polar orthorhombic (Pca21) ZrO2 with Al on 6.25% of the cation sites and compensating vacancies on 1.56% of the O sites, clamped to the polar phase's (111) plane at +1% biaxial strain, in its own lowest orientation, one quasi-random Zr30Al2O63 cell by GGA-PBEsol (remark: not checked against measurements) => smallest pseudocubic lattice constant 5.045 angstrom, intermediate pseudo-cubic cell parameter 5.062 angstrom, maximum pseudocubic lattice parameter 5.269 angstrom
m-phase Hf₀.₅Zr₀.₅O₂ (P21/c) containing scandium at 12.5% and tantalum at 12.5% of all cations, no applied stress, one SQS realization with cell contents Hf₁₂Zr₁₂Sc₄Ta₄O₆₄ by r²SCAN (remark: not checked against measurements) => smallest pseudocubic lattice constant 5.105 angstrom, intermediate pseudo-cubic cell parameter 5.176 angstrom, maximum pseudocubic lattice parameter 5.286 angstrom